compound, symmetry, expt., theory, remark, energy of formation [eV/atom]
ScRuRh2B, P4/mmm, -, r2SCAN, -, -0.66
strontium aluminum oxide Sr3Al2O6, "I4/mmm, no. 139", "Sr3Al2O6 (Pa-3): formation enthalpy = -3544.7 kJ/mol, or -3.3398 eV/atom (298 K)", r2SCAN, -, -3.17
CaCu2P4, I4/mmm, -, PBEsol, -, -0.35
ruthenium palladium phosphide RuPdP, "F-43m, no. 216", -, RPA@r2SCAN, -, -0.43
SrCaPBr, R3m, -, PET-MAD-S 1.6+D3(BJ) (machine-learned potential), -, -1.91
Ti-Pt-Al compound Ti6PtAl2, "P-62m, no. 189", -, r2SCAN, -, -0.47
Ba5RaAs3I3, "Cm, no. 8", -, r2SCAN+SOC, doubtful: it includes the strain energy of another functional's geometry, -1.79
Li-Ca-Mg-Au compound LiCa2Mg3Au6, "Cmmm, no. 65", -, PBEsol, doubtful: it relaxed to a cell whose proportions differ from the given one's by over 8%, -0.61